| compound | symmetry | system | functional | remark | result |
|---|---|---|---|---|---|
| ordered Ge0.75Si0.25O2 | P3221 | neutral O vacancy, O-rich chemical potential, lattice site 6c, frac. coords. [0.15, 0.45, 0.43] | DFT (r2SCAN) | - | E_f (unrelaxed) 4.37 eV; ΔM_tot 0.0 μB |
| MgMnGe2O6 | C2/c | (110) surface, ending in O over Mn | r²SCAN+U | - | m_loc of the uppermost Mn sites 3.98 μB |
| BaBiO2I | Cmcm | (110)-oriented surface, terminated by Ba over I, from the bulk band edges | hybrid DFT (HSE06) | - | electron affinity χ 1.00 eV |
| Ba2Rh3 | P-3m1 | - | r²SCAN+rVV10 | - | strain ε of the layer when freed from the bulk 0.4 %; d_interlayer (bulk) 9.09 angstrom; closest atomic contact between neighboring layers 4.92 angstrom |
| Cs2LiAl3F12 | R-3m | - | r²SCAN with HSE06 band edges | only lower bounds | p-type pinning energy E_pin(p) − E_VBM 0.94 eV |
| Ag2MgSiSe3S | Cm | N atom occupying a S lattice site | r²SCAN with HSE06 band edges | further charges may be stable | transition level ε(0/−1) measured from the VBM 0.18 eV; transition level ε(0/−1) measured down from the CBM 1.72 eV |
| Y3O4Br | Cmcm | Cl atom occupying an O lattice site, 4c site (0, 0.57, 0.25), most favorable growth conditions for this defect | r²SCAN with HSE06 band edges | further charges may be stable | defect formation energy at the valence band maximum (q = +1) -3.47 eV; defect formation energy at the valence band maximum (q = 0) 1.40 eV; defect formation energy at the valence band maximum (q = -1) 6.75 eV |
| spinel cadmium indium sulfide | - | (100)-oriented surface, terminated by half a layer of Cd over 2 S, from the bulk band edges | hybrid DFT (HSE06) | - | ionization potential (IP) 6.75 eV |